Computed values

1. Cs2HgPu3O12 (P-1): r2SCAN+U zz component of the Cs electric-field-gradient tensor in its principal axis system -6.59 ×10²¹ V/m², EFG asymmetry parameter η at the Cs site 0.30, modulus of the cesium nuclear quadrupole coupling e²Qq/h 0.546 MHz, Cs NQR frequency ν_NQR (highest line) 0.116 MHz
2. Hg3BeSe4 (I-42m): r2SCAN+rVV10 zz component of the Be electric-field-gradient tensor in its principal axis system 0.00 ×10²¹ V/m², zz component of the Se electric-field-gradient tensor in its principal axis system -3.07 ×10²¹ V/m², EFG asymmetry parameter η at the Se site 0.49